DFT results

Crystal	Space group	Case	Theory	Remark	Result
bare rutile SnO2(110)	-	ligand transfer O* + COF2 → O-COF* + F*, which hands F to a top Sn atom (originally bonded to 5 O), 1.29 nm² cell	r2SCAN+rVV10	sensitive to the slab's thickness	zero-point correction to the adsorption energy before reaction 0.07 eV; zero-point correction to the reaction energy (from the separated reactants to the product) 0.06 eV
rutile TiO2	-	(H_i–Mg_Ti) defect complex, charge -1, atom: O with 2 Ti at 1.85 to 1.89 Å and 1 Mg at 2.05 Å, 2.1 Å from the defect	HSE06 ΔSCF on r2SCAN geometries	such values missed their lab check	core-level O 1s binding-energy shift (relative to the perfect crystal) -0.25 eV
Al2SiO5/GaN(0001) stack	-	N atom (bonded to 1 Ge at 1.90 Å and 3 Ga at 1.98 to 2.00 Å; bonded to the added Ge; 1.5 Å into the GaN from the interface at the Ga face (0001) of GaN) at a Ga dangling bond (backed by three N) with Ge in place of the Ga (charge +1; spin moment 1 μB; 0.9 Å into the GaN from the interface at the Ga face (0001) of GaN) in a stack	PBEsol ΔSCF on HSE06 geometries	atoms' shifts narrowly missed their lab check; one small model of the interface; the mean of any spin-split line	core-level N 1s binding-energy shift (relative to the mean line inside the GaN without the defect) 0.79 eV
the reaction Rh(acac)* + O* → Rh(CH3C(O)CHC(CH2)O)* + OH* on Rh(100)	-	acac: acetylacetonate	harmonic transition-state theory on optB88-vdW//rev-vdW-DF2	the same calculation in rev-vdW-DF2 missed its lab check on barriers	log10 of the forward rate constant in s⁻¹ (200 °C, per site at unit coverages) 1.9; log10 of the forward rate constant in s⁻¹ (300 °C, per site at unit coverages) 3.8; log10 of the forward rate constant in s⁻¹ (400 °C, per site at unit coverages) 5.1; log10 of the backward rate constant in s⁻¹ (300 °C, per site at unit coverages) 0.9
Pd substituting on the Cu site at the (211) twin interface in the θ phase CuAl2	-	solute concentration at the boundary of 1 atom/0.74 nm²	RPBE	not checked against measurements	Rice-Wang change in the work of separation per solute atom (negative if embrittling) (solute left where the cleavage finds it) 0.05 eV
a-GaZnO (Ga:Zn = 1:2)	-	O atom (neighbours Ga at 1.91 Å (which has 3 O), Zn at 1.94 Å (4 O), Zn at 2.00 Å (4 O), Zn at 2.00 Å (3 O); 2.5 Å from the defect) at an O vacancy holding one H (charge +1; as H on metal; the missing O was bonded to 1 Ga and 3 Zn; nearest metals Ga at 1.7 Å, Zn at 2.2 Å, Zn at 2.3 Å, Zn at 2.6 Å and Zn at 3.4 Å)	LAK ΔSCF on r2SCAN geometries	not checked against measurements; a learned potential made the glass; without the cell's charged background, about 0.2 eV higher per unit of positive charge	core-level O 1s binding-energy shift (relative to its element's mean in the defect-free film) 0.23 eV
amorphous In-Ga-Zn oxide (In:Ga:Zn = 2:3:1)	-	Ga atom (neighbours O at 1.83, 1.84 and 1.88 Å; H at 1.62 Å; nearest metal Ga at 3.02 Å; 1.62 Å from the defect) at an O vacancy holding one H (charge +1; as H on metal; the missing O was bonded to 1 In and 2 Ga; nearest metals Ga at 1.8 Å, In at 1.9 Å, Ga at 2.8 Å, Ga at 3.3 Å and Ga at 3.4 Å)	HSE06 on r2SCAN geometries	such values missed their lab check; a learned potential made the glass	quadrupole coupling C_Q of ⁷¹Ga 11.2 MHz; field-gradient asymmetry η 0.16
In–N bond cleavage in In(OH)2(H2O)-NH2 (a cluster model of InN) by HCl in aqueous solution	-	with 3 extra waters treated explicitly, 1 mol L⁻¹ preassembled etchant, metal first coordinates the incoming group	LC-ωPBE-D3(BJ)/SMD//B3LYP-D4	this method missed its lab check; the metal has fewer neighbors than in many solids, so may react far more easily than its film; the metal may hold too few waters; ωB97M-V's barriers on metals are below measured ones	Gibbs energy barrier at 25 °C (largest rise from the reactants or any minimum reached first) 50.9 kJ/mol; log10 of the Eyring rate per bond in s⁻¹ (25 °C, 1 mol/L of preassociated etchant) 3.9
GaF3(01-12) with one added GaF3 unit	-	reaction Ga* + 3 F* + 2 NH3(g) → GaF3(NH3)2(g) at the added Ga atom (originally bonded to 6 F), 2.01 nm² cell	rev-vdW-DF2//r2SCAN+rVV10	not checked against measurements	overall reaction energy per atom removed -0.26 eV
MoP	#187	freestanding 1.11 nm thick membrane with (0001) surface orientation, made, 7-atomic-layer slab, Mo termination on both surfaces, ordered Cl overlayer adsorbed on the upper one at a coverage of 5.5 atoms/nm², 300 K, current ∥ [11-20]	PBEsol + non-self-consistent spin-orbit coupling on rescaled r2SCAN geometries	not checked against measurements; the adsorbed atoms are so close that they probably repel and overlap	ballistic conductance per width (Fermi level shifted by -0.2 eV) 9.30 G₀/nm; ballistic conductance per width (Fermi level shifted by -0.1 eV) 9.38 G₀/nm; ballistic conductance per width (Fermi level shifted by +0.1 eV) 7.05 G₀/nm; ballistic conductance per width (Fermi level shifted by +0.2 eV) 7.09 G₀/nm
SiC	#186	interstitial silicon at an a-type threading edge dislocation (TED), 4H stacking, [0001] line with b = 1/3⟨11-20⟩, glide on (1-100), lowest-energy reconstruction found for the core, single defect per 10.1 Å length of dislocation	HSE06 on r2SCAN geometries	the same calculation in r2SCAN missed its lab check in Si; may not be converged with the cell's size; a better reconstructed core would probably bind less; may include the metastable core's own relaxation	binding energy to the dislocation (positive if they attract, Fermi level at mid-gap, charge 0 at the core and +2 in the bulk) 10.55 eV; binding energy to the dislocation (positive if they attract, charge +2) 9.15 eV; binding energy to the dislocation (positive if they attract, charge 0) 11.75 eV
a shorted capacitor of wurtzite Al0.67Sc0.33N (0001) between W(110) electrodes	-	8 cation planes thick, ordered alloy with zigzag chains of the rarer cation, bcc W strained to fit the film, abrupt single-domain model, with 1/3 N removed for each outermost cation at its top interface, polarized toward the top interface	RPBE on r2SCAN+rVV10 geometries	not checked against measurements	out-of-plane electric field in the film (negative if it opposes the polarization) 0.9 MV/cm